DFT results

baddeleyite (O2Zr), defect pair of a Si atom occupying a Zr lattice site and a Sr atom occupying a Zr lattice site, charge -1, spin 1/2, about C1 symmetry, nucleus: Si with 4 O at 1.62 to 1.69 Å, part of the defect, 3.07 Å from the atom with the most spin by PBEsol on HSE06 geometries (remark: this charge is never the stable one) => local spin population from Voronoi analysis 0.001 electrons